| Formula | System | Method | Remark | Activation energy from the adsorbed state [eV] | Transition state energy with respect to the separated reactants [eV] | Overall activation barrier (maximum energy increase from any state to a subsequent one) [eV] |
|---|---|---|---|---|---|---|
| OH-terminated α-cristobalite SiO$_{2}$(101) (4.9 single silanols/nm²) | etch step (*CH2)(*O)2SiF + H(g) → (*O)2SiF• + *CH3 (H• breaking the Si-C back bond, from the C side; CH2 in place of one of the site's O neighbours), lateral cell area of 1.63 nm² | RPBE//r²SCAN+rVV10 | r2SCAN+rVV10 missed its lab check on barriers; semilocal DFT tends to lower or remove radicals' barriers | 1.18 | 1.28 | 1.28 |